Compound  Space group  System  Functional  Remark  Result
Au$_{4}$Nb  I4/m  under uniaxial strain of -0.8% in the [001] direction  HSE  -  electronic DOS in a window of about ±0.2 eV centered on the Fermi energy 0.620 states/eV per atom; energy relative to the unstrained structure 0.432 meV per atom; σ (uniaxial, tension positive) -0.902 GPa
ScLu$_{2}$Li$_{3}$S$_{6}$  P$\bar{3}$1m  -  GGA-PBEsol  -  θ$_{D}$^el 344.9 K
CdZnSeTe  P3m1  -  PET-OMat-S (machine-learned potential)  -  formation energy from the elements -0.52 eV per atom
LaH$_{2}$Br  R$\bar{3}$m  P = 4.5 GPa  DFT-LDA  without LO-TO splitting  highest phonon wavenumber at q = 0 (without LO–TO splitting) 1201 cm⁻¹
CaPtGe  Imm2  at 1.5 GPa  HSE  -  electronic DOS in a window of about ±0.2 eV centered on the Fermi energy 0.301 states/eV per atom
BaO$_{3}$  Aea2  -  PBE0+SOC  -  volume 17.0 Å^3/atom
AuFeF$_{6}$  R$\bar{3}$  +1.6% biaxial strain parallel to (10$\bar{1}$0)  N12-SX  -  total magnetic moment per atom 0.38 Bohr magnetons per atom
diindium pentatelluride (In$_{2}$Te$_{5}$)  C2/m  uniaxial ε_[010] = +2.25%, ε$_{⊥}$ = 0  r²SCAN+D3(BJ)  -  softest optical mode frequency at q = 0 (negative if unstable) 10.86 cm⁻¹
lithium indium telluride (LiInTe$_{2}$)  P$\bar{3}$m1  -  GAM  -  softest optical mode frequency at q = 0 (negative if unstable) 56.56 cm⁻¹
Ga$_{3}$PAsSb  Imm2  -  GGA-PBEsol  -  polycrystalline transverse sound velocity 2.801 km/s; θ$_{D}$^el 322.9 K
AgCuTl2S4  I-42m  -  SevenNet-l3i5 (machine-learned potential)  -  incompressibility 50 GPa
Zn$_{2}$NiAg  P4/mmm  -  HSE03  -  electronic DOS in a window of about ±0.2 eV centered on the Fermi energy 0.381 states/eV per atom; mean Fermi speed 7.885 10⁵ m/s
CaSF  C2/m  on the lattice of BaSF  HSE  -  calculated band-gap energy 2.65 eV
AlCu$_{2}$Mo$_{3}$  P4/mmm  -  GGA-PBEsol  -  resistivity ρ at 300 K 18.8 μΩ-cm
SnMgBa$_{4}$  P4/mmm  -  LAK  -  electronic DOS in a window of about ±0.2 eV centered on the Fermi energy 0.707 states/eV per atom
Al$_{2}$Pt$_{2}$CaMg  P$\bar{3}$m1  -  MACE-MPA-0 (machine-learned potential)  -  softest optical mode frequency at q = 0 (negative if unstable) 62.70 cm⁻¹